DFT results

AlN [P6₃mc, no. 186], wurtzite, (101̄0)[0001] shear, all other stress components relaxed
functional: r²SCAN
strain along the plane normal under 21% shear: -2.4 %
strain along the plane normal under 24.5% shear: -3.3 %

SiC [P6₃mc, no. 186], 4H, equibiaxial tensile strain in the (112̄0) plane, out-of-plane stress relaxed
functional: r²SCAN
through-thickness strain at 0.8% equibiaxial strain: -0.2 %
through-thickness strain at 2% equibiaxial strain: -0.5 %
through-thickness strain at 4% equibiaxial strain: -0.9 %
through-thickness strain at 6% equibiaxial strain: -1.2 %
through-thickness strain at 8% equibiaxial strain: -1.3 %
through-thickness strain at 10% equibiaxial strain: -1.4 %